DFT results

* Ba$_{3}$SnO(100)/InGaAs$_{2}$(100) [zincblende (110)] interface: r2SCAN+rVV10 with HSE06 band edges (remark: this method failed a lab check: a barrier's change between two metals on one substrate) barrier height Φ$_{Bn}$ -0.09 eV, barrier height Φ$_{Bp}$ 0.65 eV
* Bi(0001) on HfO2(110) (polar orthorhombic hafnia structure): r2SCAN+rVV10 with HSE06 band edges barrier height Φ$_{Bn}$ 3.04 eV
* α-FeSi$_{2}$ on top of Ga$_{2}$AsSb(001): r2SCAN with HSE06 band edges (remark: this method failed a lab check: a barrier's change between two contacts on one III–V crystal; this method failed a lab check: a barrier's change between two nitrides or other such compounds on Si or Ge) barrier height Φ$_{Bn}$ 0.06 eV, barrier height Φ$_{Bp}$ 0.35 eV
* LiZn(111)/Rb$_{2}$SnCl$_{6}$(111) interface: r2SCAN+rVV10 with HSE06 band edges (remark: this method failed a lab check: a barrier's change between two metals on one substrate) barrier height Φ$_{Bn}$ -0.48 eV, barrier height Φ$_{Bp}$ 4.26 eV
* Ru(10-10)/1L ZrS$_{3}$ contact: r2SCAN+rVV10 with HSE06 band edges (remark: the sheet didn't stay whole; this method failed a lab check: a barrier's change between two contacts, against spectra) barrier height Φ$_{Bn}$ 0.198 eV, barrier height Φ$_{Bp}$ 1.826 eV
* Mo$_{3}$B$_{2}$(110)/Rb$_{2}$S(110) interface: r2SCAN+rVV10 with HSE06 band edges (remark: this method failed a lab check: a barrier's change between two metals on one substrate) barrier height Φ$_{Bn}$ 0.23 eV, barrier height Φ$_{Bp}$ 2.73 eV
* Er on top of AlGaN$_{2}$(000-1): r2SCAN with HSE06 band edges (remark: this method failed its lab check; 4f levels left out) barrier height Φ$_{Bn}$ 0.74 eV, barrier height Φ$_{Bp}$ 3.44 eV
* NiSi2 on Si(110), with segregated Sb: r2SCAN with HSE06 band edges (remark: this method failed its lab check) barrier height Φ$_{Bn}$ 0.27 eV, barrier height Φ$_{Bp}$ 0.85 eV
* YSi(001)/CoAl$_{2}$O$_{4}$(110) interface: r2SCAN+rVV10 with HSE06 band edges (remark: this method failed a lab check: a barrier's change between two metals on one substrate) barrier height Φ$_{Bn}$ 2.18 eV, barrier height Φ$_{Bp}$ 2.91 eV
* TaPt$_{3}$ on top of ZnTe(110): r2SCAN with HSE06 band edges (remark: this method failed its lab check) barrier height Φ$_{Bn}$ 1.07 eV, barrier height Φ$_{Bp}$ 0.89 eV
* Zr$_{2}$Rh on top of InP(100): r2SCAN with HSE06 band edges (remark: this method failed its lab check) barrier height Φ$_{Bn}$ 0.29 eV, barrier height Φ$_{Bp}$ 1.04 eV
* Ni on AlGaSb2(001): r2SCAN with HSE06 band edges (remark: this method failed a lab check: a barrier's change between two contacts on one III–V crystal; this method failed a lab check: a barrier's change between two nitrides or other such compounds on Si or Ge) barrier height Φ$_{Bn}$ 0.51 eV, barrier height Φ$_{Bp}$ 0.33 eV